Calculated properties

Formula, Space group, Case, Theory, Remark, Result
zincblende ZnS, -, "Ag–vacancy complex (Ag_{Zn}–V_{S}), in its lowest form at each charge", DFT-r2SCAN, not checked against measurements, "relaxation volume for q = -1, E_F at the VBM -24.1 Å³; ΔV_rel (q = -1, E_F = E_C) -33.4 Å³; ∂E^f/∂ε_biax, (001) plane, tensile ε > 0, q = -1, E_F = VBM 95 meV/%; strain derivative of the defect formation energy for uniaxial stress along [110] (tensile strain positive), charge state -1, E_F at the VBM, minimum over defect orientations 40 meV/%; formation energy change per unit tensile strain under [110] uniaxial stress, highest value over orientations, q = -1, E_F at the valence band maximum 57 meV/%"
single Co adatom on Ta(110) with Ti in a quarter of its top layer, -, -, DFT-PBEsol, the same calculation in r2SCAN+rVV10 missed its lab check on metal adatoms; functionals disagree on its spin; the added element's arrangement is assumed, "adatom adsorption energy E_ads (gas-phase atom as zero, negative if bound) -5.651 eV"
amorphous HfO2 on amorphous In2O3, -, O atom (bonded to 1 H at 0.97 Å and 3 In at 2.11 to 2.35 Å; bonded to the added H; 2.3 Å into the amorphous In2O3 from the interface) at an O vacancy with added NH (charge +5; spin moment 1 μB; 1.3 Å into the amorphous In2O3 from the interface) in a stack, PBEsol ΔSCF on HSE06 geometries, atoms' shifts narrowly missed their lab check; one small model of the interface; includes a wider rearrangement of the stack; atoms move off their sites; the passivant doesn't stay bonded at the defect, O 1s initial-state shift referenced to the same atom without the defect 1.44 eV; contribution of final-state screening to the oxygen 1s XPS shift compared with the same atom without the defect 0.75 eV
lone Mo adatom at a step of Nb(110) whose edge runs along a close-packed row, -, -, RPBE, "the same calculation in r2SCAN+rVV10 missed its lab check on metal adatoms; the adatom is metastable, as it's lower once it enters or rearranges the surface; the slab's magnetism may be an artefact", "E_ads at the step foot (vs. free atom, negative = bound) -5.061 eV"
isolated Ir atom on a MoS2 monolayer under 3% in-plane biaxial tensile strain, -, -, DFT-PBEsol, the same calculation in r2SCAN+rVV10 missed its lab check on metal adatoms, "adatom adsorption energy E_ads (gas-phase atom as zero, negative if bound) -4.278 eV"
gaseous SnH2Br2, -, name: dibromodihydridotin, binary-encounter-Bethe (BEB) theory on G0W0 levels//ωB97X-D3(BJ), this method missed its lab check, maximum total electron-impact ionization cross section 13.4 Å²
HfAl2O5 in the amorphous state, -, "one H2 molecule, at one cell's bottleneck, in a ring of 3 Al, 2 Hf and 5 O atoms, centred 1.85 Å from the nearest atom of the undisturbed glass, closest contact H to O 1.79 Å", PBE0-D3(BJ) on r2SCAN+rVV10 geometries, "not checked against measurements; a learned potential made the glass; for the intact gas, which may also react with the glass", "gas permeation barrier, taken as the maximum insertion energy along the easiest path through the glass with respect to the free gas 1.28 eV; diffusion energy barrier ΔE_diff (top of the easiest pathway through the glass, with the lowest-energy site as zero) 1.21 eV"
tetragonal (P42/nmc) HfO2 with Lu on 6.25% of the cation sites and compensating vacancies on 1.56% of the O sites, -, "clamped to the polar phase's (001) plane at -2% biaxial strain, in its own lowest orientation, one quasi-random Hf30Lu2O63 cell", DFT-r2SCAN, not checked against measurements, smallest of the three pseudocubic lattice parameters 4.940 Å; intermediate pseudo-cubic cell parameter 5.118 Å; longest edge of the pseudocubic cell 5.149 Å
fluorine-passivated α-Al2O3(0001) with 15.3 fluorine atoms per nm², -, "reaction Al(CH3COO)3* → Al vacancy + Al(CH3COO)3(g) at a top Al atom (originally bonded to 3 O and 3 F), 1.37 nm² cell", rev-vdW-DF2//r2SCAN+rVV10, not checked against measurements, desorption energy of the volatile etch product 2.53 eV
beta-Ga2O3, C2/m, "Na on Ga's site, octahedral Ga site, charge -2", r2SCAN + T-matrix, not checked against measurements; the defect's scattering is probably a little low; a charged defect's resonance can depend on the cell's size, "lowest resonant phonon-scattering frequency, sharp or broad, from the scattering phase shifts 5.3 THz"
the reaction MoOCl4* → MoCl4* + O* on Mo(321) precovered with 10.8 NH per nm², -, 1.11 nm² cell, RPBE//rev-vdW-DF2, "the layer rearranges into a higher form than its reference, and a lower one may exist; only an estimate, as no saddle converged", transition-state energy relative to the gas-phase reactant -1.13 eV
reaction CoCp(CO)2* → Co(CO)2* + (Cp)* on Co/Si-terminated CoSi(100) precovered with 6.4 Cl per nm², -, 1.56 nm² cell, harmonic transition-state theory on r2SCAN+rVV10//rev-vdW-DF2, "the same calculation in rev-vdW-DF2 missed its lab check on clean surfaces' barriers; the surface itself rearranges; the energy of spin polarization is rev-vdW-DF2's; the layer rearranges into a higher form than its reference, and a lower one may exist; any barrier to entering the layer is left out; DFT didn't follow the whole path; the slab's lower magnetic state isn't used; may be too fast, as any rise to the separated fragments isn't counted", log10 of the unblocked reaction probability per gas-surface encounter at 300 °C (no blocking by the layer) -8.9
"Zn_2 on bare Si(100)-p(2×2) featuring buckled surface dimers, no passivation", -, "lowest form found, unreacted with the surface", rev-vdW-DF2, the same calculation in r2SCAN+rVV10 missed its lab check, "average adatom–adatom binding energy per atom of the cluster, isolated-adatom reference (positive = attractive) 0.01 eV; energy to remove one atom from the cluster as an isolated adatom 0.02 eV; energy per metal atom referenced to the bulk phase of the metal 0.02 eV; E_b = (E_slab + n E_atom − E_cluster/slab)/n 1.08 eV"
MgAl2O4 in the amorphous state, -, "one N2 molecule, at one cell's bottleneck, in a ring of 5 Al, 1 Mg and 6 O atoms, centred 1.71 Å from the nearest atom of the undisturbed glass, closest contact N to O 2.21 Å", r2SCAN+rVV10, "not checked against measurements; a learned potential made the glass; bonds of the glass change; the gas is partly an ion, which semilocal DFT favours; a lower path may be missing", "gas permeation barrier, taken as the maximum insertion energy along the easiest path through the glass with respect to the free gas 3.67 eV; diffusion energy barrier ΔE_diff (top of the easiest pathway through the glass, with the lowest-energy site as zero) 3.02 eV; ZPE correction to the activation energy of permeation 0.07 eV"
bare rutile SnO2(110), -, "ordered monolayer of the carboxylic acid C13H26O2 (R-COOH → RCOO* + H*, R = dodecyl, H* on a surface anion)", optB88-vdW on rev-vdW-DF2 geometries, "not checked against measurements; sensitive to the slab's thickness; a small difference, which magnifies errors; at one density or more, not every molecule is bonded to the surface; at one density or more, protons moved, so the layer isn't quite the equation's product", ΔE_rxn per additional molecule for a coverage change from 3.11 to 4.66 nm⁻² (exothermic if negative) -2.3 eV
clean m-ZrO2(-111), -, "surface Zr atom (bonded to 6 O, and to Cl of the adsorbate; 1.3 Å below the adsorbate-free surface's top heavy atom; one of 2 alike) beside reacted SiH3Cl (split into SiH3 (on O) and Cl (on Zr)), coverage 0.75 per nm²", PBEsol ΔSCF on r2SCAN+rVV10 geometries, "its lab check passed, but had no case like this; its calibration, in a metal, may not carry over; other products may be lower; less sure for a transition metal in a compound", "Zr 3d5/2 core-level binding energy (CLBE, from the surface's pre-adsorption vacuum level, aligned to one measured peak) 186.48 eV"
"Ti-substituted Pbca Hf0.25Zr0.75O2 (antipolar orthorhombic), Ti/(all cations) = 3.12%", -, "stress-free, one quasi-random Zr24Hf7TiO64 cell", r2SCAN+rVV10, -, average effective coordination number of O 3.4; mean O bond length 2.139 Å
Hf, P63/mmc, "bound vacancy–chlorine pair, Cl next to 5 Hf, including the vacancy's formation, Cl taken from HCl with release of H2", r2SCAN+rVV10 on rescaled r2SCAN geometries, not checked against measurements, E_sol (no ZPE) 1.53 eV; ΔE_sol (with r2SCAN ZPE correction) 1.53 eV
reaction Ir(EtCp)(cod)* → Ir(cyclo[C(CHCH3)CHCHCHCH])(cod)* + H* on Ir(111) precovered with 5.6 CO per nm², -, "1.61 nm² cell, cod: 1,5-cyclooctadiene", r2SCAN+rVV10//rev-vdW-DF2, "the same calculation in rev-vdW-DF2 missed its lab check on clean surfaces' barriers; the barrier may be too high, as the path starts above the reactants' lowest state; only an estimate, as no saddle converged", "activation energy from the adsorbed reactant 1.02 eV; TS energy shift, covered minus clean surface, gas-referenced 0.48 eV"
amorphous InGaZnO4 with 6.9 OH/nm², -, "band of the bend of OH bonded to Ga and In (the 4th highest in wavenumber of 4 such; one mode per cell) at the reacting site before the step O-H* + WF6 → O-WF5* + HF, 1.2 nm² cell", r2SCAN+rVV10, "not checked against measurements; one small patch, and a learned potential made the glass; less sure, as it couples to atoms that were held", per-cell infrared absorption intensity for light polarized normal to the surface 19 km/mol
the reaction AlH3(N(CH3)3)* → AlH3* + N(CH3)3* on Ru(0001) precovered with 11.8 F per nm², -, 1.02 nm² cell, rev-vdW-DF2, "this method missed its lab check on clean surfaces' barriers; only an estimate, as no saddle converged; the clean surface's value is doubtful", "TS energy shift, covered minus clean surface, gas-referenced 1.08 eV"
"thermal ALD of Co on the Co(0001) surface from alternating pulses of CoH(PF3)4 and 1,3-cyclohexadiene (CHD)", -, "doses: 10 Pa for 2 s then 100 Pa for 10 s, with 5 s purges, chd: 1,3-cyclohexadiene", a mean-field microkinetic model on r2SCAN+rVV10//rev-vdW-DF2 (worse than guessing on published processes), "this model missed its lab check; unlimited, CVD-like growth from an endless supply of gas, with solid Co2P favoured; not yet steady", "net GPC (Co, 400 °C) 1.1 atoms/nm²"
N replacing O near the interface of SiO2 on the polar GaN surfaces, -, "0.7 Å into the amorphous SiO2 from interface 1, the Ga face, (0001), of GaN against SiO2, at a site bonded to 2 Ga + 1 Si", DFT-HSE06, one site in one model, "total spin moment in charge state -1 0.00 Bohr magnetons; length of the shortest bond formed by the N atom, with Si, charge state -1 1.705 Å; IAO charge of the N atom, charge state -1 -0.98 e"
reaction Rh(C2H4)2(Cp)* → Rh(C2H4)2* + (Cp)* on Rh(111) precovered with 1.9 (Cp) per nm², -, 1.57 nm² cell, optB88-vdW//rev-vdW-DF2, "the same calculation in rev-vdW-DF2 missed its lab check on clean surfaces' barriers; only an estimate, as no saddle converged", activation energy from the adsorbed reactant 0.77 eV